First-principles data

With r2SCAN+rVV10, we obtain for a Ti atom (bonded to 4 Cl, and to O and Ru of the surface) of intact adsorbed TiCl4 on Ru(0001) with one hcp-bound O atom per four top-layer Ru atoms (2×2 periodicity) (surface coverage 0.99 nm⁻²) (remark: partly dissociated, with a bond stretched by over 18%; at best metastable, as a reacted form is lower; a bond of the surface opens) a shortest bond length Ti-Cl of 2.22 Å, a longest bond length Ti-Cl of 2.71 Å, a bond length Ti-O (to the surface) of 1.71 Å, a bond length Ti-Ru (to the surface) of 3.00 Å and a height above the adsorbate-free surface's top heavy atom of 1.4 Å.

Calculations on a Ti atom (bonded to 4 Cl, and to Co and 2 Si of the surface) of intact adsorbed TiCl4 on pristine CoSi2(111) terminated by a complete Si–Co–Si triple layer (surface coverage 0.91 nm⁻²) with r2SCAN+rVV10 (remark: at best metastable, as a reacted form is lower) yield a shortest bond length Ti-Cl of 2.22 Å, a longest bond length Ti-Cl of 2.47 Å, a bond length Ti-Co (to the surface) of 2.43 Å, a shortest bond length Ti-Si (to the surface) of 2.89 Å, a longest bond length Ti-Si (to the surface) of 2.90 Å and a height above the adsorbate-free surface's top heavy atom of 2.0 Å.